{"compound": "C4 Pd1 Pt1 Rb4", "space_group": "P3̄m1", "system": "+3% (0001) biaxial strain, out-of-plane dimension fixed", "method": "PET-MAD-S 1.6 (machine-learned potential)", "lowest optical phonon at the zone centre (negative if imaginary) [cm⁻¹]": 34.01}
{"compound": "Pb1 Se1 Te1 Zn1", "space_group": "P3m1", "method": "PET-MAD-S 1.6 (machine-learned potential)", "lowest optical phonon at the zone centre (negative if imaginary) [cm⁻¹]": 27.38}